rutile SnO2 in P4_2/mnm, Ca-on-Sn substitution (CaSn), charge +1, spin 3/2, about Cs symmetry, nucleus: O with 3 Sn at 2.04 to 2.12 Å, 2.8 Å from the atom with the most spin, mean of 2 alike by HSE06 (remark: the ground state is unsure) → net p spin on the atom (in its PAW sphere) 0.046 electrons
monoclinic HfO2 in P2_1/c, Si–Cu complex (Si_Hf–Cu_i), charge 0, spin 1/2, about C1 symmetry, nucleus: O with 1 Si at 1.64 Å and 2 Hf at 2.08 to 2.19 Å, 3.1 Å from the atom with the most spin by HSE06 → net p spin on the atom (in its PAW sphere) 0.022 electrons
zircon-type HfSiO4, Al–Y complex (AlSi–YHf), charge -1, spin 1/2, about Cs symmetry, nucleus: O with 1 Al at 1.79 Å, 1 Hf at 2.26 Å and 1 Y at 2.28 Å, with the most spin by HSE06 → net p spin on the atom (in its PAW sphere) 0.679 electrons
cubic Y2O3, Ge–Ge complex (GeY–GeY), charge +1, spin 1/2, on the Y site with 6 O at a mean 2.28 Å and the Y site with 6 O at a mean 2.28 Å, about C1 symmetry, nucleus: O with 1 Ge at 1.89 Å and 3 Y at 2.37 to 2.47 Å, 1.89 Å from the atom with the most spin by HSE06 (remark: this charge is never the stable one) → net p spin on the atom (in its PAW sphere) 0.082 electrons
β-Si3N4 in P6_3/m, Cd-on-Si substitution (CdSi), charge -1, spin 1/2, about Cs symmetry, nucleus: N with 3 Si at 1.74 to 1.77 Å, 2.87 Å from the atom with the most spin, mean of 2 alike by HSE06 → net p spin on the atom (in its PAW sphere) 0.047 electrons
corundum (Al2O3), Rh-on-Al substitution (RhAl), charge +1, spin 1/2, about C1 symmetry, nucleus: O with 3 Al at 1.86 to 2.01 Å and 1 Rh at 1.94 Å, 1.94 Å from the atom with the most spin by HSE06 → net p spin on the atom (in its PAW sphere) 0.049 electrons
wurtzite GaN in P6_3mc, Cd–Mg complex (CdGa–MgGa), charge -1, spin 1/2, about Cs symmetry, nucleus: N with 2 Ga at 1.91 Å, 1 Mg at 2.05 Å and 1 Cd at 2.25 Å, with the most spin by HSE06 → net p spin on the atom (in its PAW sphere) 0.430 electrons
HfZrO4 in Pc, La–Mg complex (LaHf–MgHf), polar orthorhombic phase, Hf and Zr in alternate (001) planes, charge 0, spin 1/2, about C1 symmetry, nucleus: O with 2 Zr at 2.09 to 2.10 Å, 1 O at 2.15 Å and 1 Hf at 2.58 Å, with the most spin by HSE06 (remark: a lower, rearranged state exists) → net p spin on the atom (in its PAW sphere) 0.514 electrons
wurtzite AlN in P63mc, Li on Al's site next to Zn on Al's site, charge -1, spin 1, about Cs symmetry, nucleus: N with 3 Al at 1.83 to 1.85 Å and 1 Li at 1.93 Å, 3.41 Å from the atom with the most spin, mean of 2 alike by HSE06 → net p spin on the atom (in its PAW sphere) 0.038 electrons
hexagonal La2O3, Hf–O complex (Hf_La–O_i), charge 0, spin 1/2, about Cs symmetry, nucleus: O with 1 Hf at 2.02 Å, 1 O at 2.13 Å and 2 La at 2.47 Å, part of the defect, 2.13 Å from the atom with the most spin by HSE06 (remark: this charge is never the stable one) → net p spin on the atom (in its PAW sphere) 0.391 electrons
wurtzite ZnO, Ag–vacancy complex (AgZn–VO), charge +2, spin 1/2, about Cs symmetry, nucleus: O with 4 Zn at 1.90 to 2.08 Å, 3.02 Å from the atom with the most spin by HSE06 → net p spin on the atom (in its PAW sphere) 0.011 electrons
sinoite (Si2N2O), P–P complex (PSi–PSi), charge +1, spin 1/2, about C1 symmetry, nucleus: N with 1 P at 1.66 Å and 2 Si at 1.74 to 1.75 Å, 1.66 Å from the atom with the most spin by HSE06 (remark: this charge is never the stable one) → net p spin on the atom (in its PAW sphere) 0.070 electrons
h-BN, Si–vacancy complex (SiB–VB), at the measured lattice, charge -3, spin 1/2, about C1 symmetry, nucleus: N with 2 B at 1.38 to 1.39 Å, 2.56 Å from the atom with the most spin by HSE06 → net p spin on the atom (in its PAW sphere) 0.011 electrons
zinc-blende GaP, N–vacancy complex (NP–VP), charge 0, spin 1/2, about C1 symmetry, nucleus: N with 4 Ga at 2.03 to 2.06 Å, part of the defect, 2.06 Å from the atom with the most spin by HSE06 (remark: this charge is never the stable one) → net p spin on the atom (in its PAW sphere) 0.044 electrons
MgO in Fm-3m, Pt-on-Mg substitution (PtMg), charge +1, spin 1/2, about D4h symmetry, nucleus: O with 1 Pt at 2.06 Å and 5 Mg at 2.13 to 2.18 Å, 2.06 Å from the atom with the most spin, mean of 4 alike by HSE06 → net p spin on the atom (in its PAW sphere) 0.008 electrons
monoclinic ZrO2, Ge–Ge complex (GeZr–GeZr), charge -1, spin 1/2, about C1 symmetry, nucleus: O with 3 Zr at 2.13 to 2.24 Å and 1 Ge at 2.41 Å, 2.41 Å from the atom with the most spin by HSE06 (remark: this charge is never the stable one) → net p spin on the atom (in its PAW sphere) 0.061 electrons